Experiment gives CrPS4 (C2) an optical gap of 2.0 eV (few-layer flake, direct-type Tauc plot, charge-transfer edge, differential reflectance Tauc plot). With HSE06, we obtain for CrPS4 in P-1 a computed minimum direct band gap of 2.62 eV.
Calculations on Sr4Bi2O in I4mm with r2SCAN+rVV10 shifted to the HSE06 gap yield a computed E_onset − E_g of 0.18 eV, a direct absorption edge (α = 10 μm⁻¹) of 2.08 eV, an optical absorption coefficient for vertical transitions at a wavelength of 589 nm of 11 per μm and a limiting efficiency of a 0.5-micrometre-thick solar cell based on the direct absorption spectrum of 25.9 %.